Calculated properties

Cl4HNi (space group P-1, no. 2) / r2SCAN+U+rVV10 / net spin moment 0.00 μB per atom
Cl9NaRb3V2 (space group C2/m, no. 12) / r2SCAN+U+rVV10 / net spin moment 0.00 μB per atom
K2O6RuU (space group Fm-3m, no. 225) / r2SCAN meta-GGA / net spin moment 0.00 μB per atom
C2FeFrO6 (space group R-3, no. 148) / r2SCAN+U / net spin moment 0.00 μB per atom
CoCsF6V (space group P-1, no. 2) / r2SCAN+U / net spin moment 0.00 μB per atom
Br10Cu3K4 (space group I4/mmm, no. 139) / r2SCAN+rVV10 / net spin moment 0.02 μB per atom
CrRhV6 (space group Cmmm, no. 65) / r2SCAN meta-GGA / net spin moment 0.00 μB per atom
CsNiO2 (space group C2/m, no. 12) / r2SCAN+U / net spin moment 0.25 μB per atom
AsO6Rh2 (space group Pnnm, no. 58) / r2SCAN meta-GGA / net spin moment 0.11 μB per atom
Eu2O2S2VZn (space group P3m1, no. 156) / r2SCAN meta-GGA / net spin moment 0.00 μB per atom
AsP2Y4 (space group Cmcm, no. 63) / r2SCAN meta-GGA / net spin moment 0.00 μB per atom
V6W3Mo (space group P21/m) / r2SCAN meta-GGA / net spin moment 0.14 μB per atom
Ag2F6Ni (space group P42/mnm, no. 136) / r2SCAN+U / net spin moment 0.00 μB per atom
BGe3Mn5 (space group P63/mcm, no. 193) / r2SCAN meta-GGA / net spin moment 1.47 μB per atom
AgCl6RbTl (space group C2, no. 5) / r2SCAN+rVV10 / net spin moment 0.00 μB per atom
CaLa2NiPt8 (space group R-3m, no. 166) / r2SCAN meta-GGA / net spin moment 0.08 μB per atom